{"compound": "orthorhombic Pa2Pt", "space_group": "Fmmm", "method": "r2SCAN meta-GGA", "mass density [g/cm3]": 16.01, "formation energy ΔE_cp relative to the most competing phases [meV atom⁻¹]": 18, "cohesive energy of the solid [eV atom⁻¹]": 6.78, "electronic DOS g(E_F) [per eV per atom]": 1.40}
{"compound": "tetragonal AgBaFTe", "space_group": "P4/nmm", "method": "HSE06 hybrid DFT", "theoretical E_gap [eV]": 2.52}
{"compound": "triclinic AlCu2InS3Se", "space_group": "P1", "method": "DD-RSH-CAM with spin-orbit coupling", "theoretical E_gap [eV]": 2.48}
{"compound": "monoclinic LiS2Si", "space_group": "P2/m", "method": "r2SCAN+rVV10", "net magnetization [μ_B/atom]": 0.00}
{"compound": "orthorhombic chromium selenide bromide", "space_group": "Pmmn", "method": "HSE06 hybrid DFT", "theoretical E_gap [eV]": 1.06}
{"compound": "tetragonal AsNb5Si2", "space_group": "I4/mcm", "method": "phonons alone in r2SCAN, at 300 K", "electronic mean free path ℓ at T = 300 K from r²SCAN, with any spin–orbit coupling correction included [nm]": 4.9, "r2SCAN electron-phonon resistivity at 300 K, SOC-corrected where applicable [uOhm cm]": 26.85}
{"compound": "orthorhombic N3TaTh", "space_group": "Pnma", "method": "r2SCAN meta-GGA", "enthalpy of formation [eV atom⁻¹]": -1.71}
{"compound": "rhombohedral Cd3In2S6", "space_group": "R3", "system": "(11-20)-oriented surface", "method": "r2SCAN+rVV10", "specific surface energy [J/m²]": 0.54}